First-principles data

CdI2-type titanium(IV) telluride | the Boltzmann equation for a metal (on r2SCAN's electron-phonon coupling, with PBEsol's spin-orbit correction) | electron Drude lifetime τD at T = 300 K from r2SCAN, with spin–orbit correction if any: 10.0 fs | ρ_max/ρ_min over crystal directions: 9.86 | smallest principal value of the phonon-limited resistivity tensor at 300 K: 67.79 μΩ·cm
orthorhombic YTaIr2Sb2 in No. 25 | DFT (r2SCAN) | theoretical Eg^dir: 0.53 eV
trigonal GaWSe3 in No. 143 | r2SCAN+rVV10 | formation enthalpy: -0.63 eV per atom
orthorhombic RaAu2SiS4 in No. 23 | DFT (r2SCAN) | theoretical Eg^dir: 2.04 eV
rhombohedral CoAu2AlO4 in No. 166 | DFT (r2SCAN) | volume per atom: 11.0 Å³/atom
cubic Ga4GeAs3 in No. 215, (1 1 0)-oriented surface | DFT (r2SCAN) | γ_surf: 0.69 J m⁻²
monoclinic Y2AsN3 in No. 8 | DFT (r2SCAN) | elastic shear modulus: 74 GPa | modulus of elasticity: 184 GPa
orthorhombic Pd5Au7 in No. 71 | DFT (r2SCAN) | theoretical band gap: 0.00 eV
hexagonal Zr2BeBN in No. 194 | DFT (r2SCAN) | formation enthalpy: -1.20 eV per atom
WMoN in P4/nmm | DFT (r2SCAN) | volume per atom: 12.0 Å³/atom
tetragonal Sr3La2Te10 in No. 139 | rev-vdW-DF2 | formation enthalpy: -1.23 eV per atom
monoclinic Nb2SiTe4 in No. 14, temperature: 300 | derived from AMSET without the carriers' screening of phonons (r2SCAN's bands fitted to HSE06's, with spin-orbit coupling), and from the phonons' Boltzmann equation (r2SCAN+rVV10) | figure of merit zT at 600 K and optimal electron doping, with κl scaled from its 300 K value: 0.4
orthorhombic HgCd2BeTe4 in No. 25 | r2SCAN+rVV10 | formation enthalpy: -0.38 eV per atom
Al2O3 in Cmc21, temperature: 300, grain: 20 | Boltzmann equation in PET-MAD, on a structure that the potential relaxed and DFT didn't | isotropic average of the lattice thermal conductivity κl at 300 K from MLP-based BTE calculations: 25.43 W/(m K) | lattice contribution to the thermal conductivity at 300 K, maximum over all directions (Boltzmann transport, machine-learnt potential): 28.53 W/(m K) | κL along the lowest-κ direction at 300 K (MLIP, BTE): 20.21 W/(m K) | κL anisotropy (max/min) at 300 K from the phonon BTE with an ML potential: 1.41 | Tr(κL)/3 of the isotope-pure crystal at 300 K from the phonon Boltzmann equation with an ML interatomic potential: 25.47 W/(m K) | phonon ⟨Γ/ω⟩ at 300 K (MLIP, BTE): 0.82 % [experiment: Al2O3 (alumina): thermal conductivity 35 W/(m K)]
trigonal Ga4Si2As2TeSe3 in No. 156 | vdW-DF3-opt2 | signed distance to the hull of all other phases (positive above): 33 meV/atom
wurtzite beryllium monosulfide in No. 186, temperature: 300, grain: 20 | hybrid DFT (HSE06) | HSE06 lattice thermal conductivity κ_lat in the c direction at 300 K from the phonon Boltzmann equation: 128.73 W/(m K)
monoclinic Tl2Sn2TeS4 in No. 15 | r2SCAN+rVV10 | mass per unit volume: 6.01 g/cm³ | signed distance to the hull of all other phases (positive above): 8 meV/atom | E_coh: 3.41 eV per atom
triclinic Li2MgSc4Ge2Si6O24 in No. 2 | PBE0 | theoretical Eg^dir: 7.13 eV | mass per unit volume: 3.25 g/cm³ | signed distance to the hull of all other phases (positive above): 41 meV/atom
trigonal NbMo2Tc3 in No. 164, (10-13)-oriented surface | r2SCAN+rVV10 | γ_surf: 3.20 J m⁻²
tetragonal Nb4Tc4H in No. 123 | DFT (r2SCAN) | formation enthalpy: -0.32 eV per atom
tetragonal CuAuGaAlTe4 in No. 82, temperature: 600, bands: hse06, carriers: holes, doping: 19 | derived from AMSET without the carriers' screening of phonons (r2SCAN's bands fitted to HSE06's, with spin-orbit coupling), and from the phonons' Boltzmann equation (r2SCAN) | figure of merit zT at 600 K and optimal hole doping, with κl scaled from its 300 K value: 1.16
triclinic Cs2I4O11 in No. 1 | hybrid DFT (HSE06) | net spin moment: 0.00 μ_B/atom
tetragonal AgGaSiTe4 in No. 82 | r2SCAN+rVV10 | net spin moment: 0.00 μ_B/atom
rhombohedral KNaScInO4 in No. 160 | hybrid DFT (HSE06) | theoretical band gap: 4.23 eV